Simulation summary

CrRhSnO6 (P42nm)
functional: r2SCAN+U
magnitude of the Cr spin magnetic moment with spin-orbit coupling: 2.05 Bohr magnetons
magnitude of the Rh spin magnetic moment with spin-orbit coupling: 0.60 Bohr magnetons
total ms (with SOC): 1.01 μB per formula unit

RbSrPu2I8 (P2/m)
functional: r2SCAN+U
magnitude of the Pu spin magnetic moment with spin-orbit coupling: 5.17 Bohr magnetons
total ms (with SOC): 10.74 μB per formula unit

TlCdMnBr5 (C2/c)
functional: r2SCAN+U+rVV10
magnitude of the Mn spin magnetic moment with spin-orbit coupling: 4.42 Bohr magnetons

Cs2AgAmCl6 (Fm-3m)
functional: r2SCAN+rVV10
magnitude of the Am spin magnetic moment with spin-orbit coupling: 5.54 Bohr magnetons

HfTiFeCo (F-43m)
functional: r²SCAN
magnitude of the Hf spin magnetic moment with spin-orbit coupling: 0.26 Bohr magnetons
magnitude of the Ti spin magnetic moment with spin-orbit coupling: 0.63 Bohr magnetons
magnitude of the Fe spin magnetic moment with spin-orbit coupling: 1.42 Bohr magnetons
magnitude of the Co spin magnetic moment with spin-orbit coupling: 1.29 Bohr magnetons
total ms (with SOC): 1.09 μB per formula unit

Ba2EuNpO6 (P21/c)
functional: r²SCAN
magnitude of the Eu spin magnetic moment with spin-orbit coupling: 6.24 Bohr magnetons
magnitude of the Np spin magnetic moment with spin-orbit coupling: 1.27 Bohr magnetons
total ms (with SOC): 5.05 μB per formula unit

Cs2NiIrO6 (P-3m1)
functional: r2SCAN+U
magnitude of the Ir spin magnetic moment with spin-orbit coupling: 1.02 Bohr magnetons
magnitude of the O spin magnetic moment with spin-orbit coupling: 0.22 Bohr magnetons

La2AmO5 (C2/c)
functional: r²SCAN
magnitude of the Am spin magnetic moment with spin-orbit coupling: 4.33 Bohr magnetons
total ms (with SOC): 4.84 μB per formula unit

LiAgUTe3 (Cmcm)
functional: r2SCAN+rVV10
magnitude of the U spin magnetic moment with spin-orbit coupling: 2.06 Bohr magnetons

Bi6MnTe10 (R-3m)
functional: r2SCAN+rVV10
magnitude of the Mn spin magnetic moment with spin-orbit coupling: 4.48 Bohr magnetons
total ms (with SOC): 4.98 μB per formula unit

WFeIr6 (P4/mmm)
functional: r²SCAN
magnitude of the Fe spin magnetic moment with spin-orbit coupling: 3.40 Bohr magnetons

Ra2Fe(HP2O7)(P2O7) (P1)
functional: r2SCAN+U
magnitude of the Fe spin magnetic moment with spin-orbit coupling: 4.07 Bohr magnetons

CrCoIrAl (F-43m)
functional: r²SCAN
magnitude of the Cr spin magnetic moment with spin-orbit coupling: 1.92 Bohr magnetons
magnitude of the Co spin magnetic moment with spin-orbit coupling: 1.31 Bohr magnetons
total ms (with SOC): 3.03 μB per formula unit

FrMgVF6 (Imma)
functional: r2SCAN+U
magnitude of the V spin magnetic moment with spin-orbit coupling: 1.52 Bohr magnetons

Tl3Ce3ScS8 (R-3m)
functional: r2SCAN+rVV10
magnitude of the Ce spin magnetic moment with spin-orbit coupling: 0.70 Bohr magnetons

Y3Fe3Bi (P63/m)
functional: r²SCAN
magnitude of the Y spin magnetic moment with spin-orbit coupling: 0.21 Bohr magnetons
magnitude of the Fe spin magnetic moment with spin-orbit coupling: 2.66 Bohr magnetons
total ms (with SOC): 6.07 μB per formula unit

AgMnOTe (P4/nmm)
functional: r²SCAN
magnitude of the Mn spin magnetic moment with spin-orbit coupling: 3.74 Bohr magnetons

CsNp2F8 (C2/m)
functional: r2SCAN+U
magnitude of the Np spin magnetic moment with spin-orbit coupling: 2.95 Bohr magnetons
total ms (with SOC): 6.74 μB per formula unit

CuPt2RhO6 (Cmmm)
functional: r²SCAN
magnitude of the Cu spin magnetic moment with spin-orbit coupling: 0.58 Bohr magnetons
magnitude of the Rh spin magnetic moment with spin-orbit coupling: 0.31 Bohr magnetons
total ms (with SOC): 1.39 μB per formula unit

Rb2TlNpS4 (P2/m)
functional: r2SCAN+rVV10
magnitude of the Np spin magnetic moment with spin-orbit coupling: 2.41 Bohr magnetons
magnitude of the S spin magnetic moment with spin-orbit coupling: 0.11 Bohr magnetons

Mn2Rh5SnB2 (P4/mbm)
functional: r²SCAN
magnitude of the Mn spin magnetic moment with spin-orbit coupling: 4.22 Bohr magnetons

K3Y2NpTe6 (C2/m)
functional: r2SCAN+rVV10
magnitude of the Np spin magnetic moment with spin-orbit coupling: 3.70 Bohr magnetons
total ms (with SOC): 3.88 μB per formula unit

MgHfCoRh (F-43m)
functional: r²SCAN
magnitude of the Co spin magnetic moment with spin-orbit coupling: 1.15 Bohr magnetons

FePt2 (C2/m)
functional: r²SCAN
magnitude of the Fe spin magnetic moment with spin-orbit coupling: 3.39 Bohr magnetons
magnitude of the Pt spin magnetic moment with spin-orbit coupling: 0.36 Bohr magnetons
total ms (with SOC): 4.00 μB per formula unit

LiMn2I6 (P-31m)
functional: r2SCAN+U+rVV10
magnitude of the Mn spin magnetic moment with spin-orbit coupling: 4.52 Bohr magnetons
total ms (with SOC): 9.16 μB per formula unit

Fr3Ni2F7 (I4/mmm)
functional: r2SCAN+U
magnitude of the Ni spin magnetic moment with spin-orbit coupling: 1.73 Bohr magnetons

YUS4 (C2/m)
functional: r2SCAN+rVV10
magnitude of the U spin magnetic moment with spin-orbit coupling: 1.08 Bohr magnetons

Rb3Ag2NpBr9 (P-3m1)
functional: r2SCAN+rVV10
magnitude of the Np spin magnetic moment with spin-orbit coupling: 2.90 Bohr magnetons

RbCrSnTe3 (P21/m)
functional: r2SCAN+rVV10
magnitude of the Cr spin magnetic moment with spin-orbit coupling: 3.22 Bohr magnetons
total ms (with SOC): 3.01 μB per formula unit

Be2Am2SiO7 (P-421m)
functional: r²SCAN
magnitude of the Am spin magnetic moment with spin-orbit coupling: 5.24 Bohr magnetons

Mg2InIrO6 (R3)
functional: r²SCAN
magnitude of the Ir spin magnetic moment with spin-orbit coupling: 0.72 Bohr magnetons

WPt12Ga3 (P4/mmm)
functional: r²SCAN
magnitude of the W spin magnetic moment with spin-orbit coupling: 0.12 Bohr magnetons
total ms (with SOC): 0.12 μB per formula unit